Task: estimate the BLYP result for Sr2PtNi3 in R-3m (with the lattice vectors of Sr2PtPd3).
Answer: theoretical band gap Eg 0.00 eV

Task: estimate the DFT-HSE06 result for Ni4Zn3Al in I4/mmm (at a pressure of 5 GPa).
Answer: theoretical band gap Eg 0.00 eV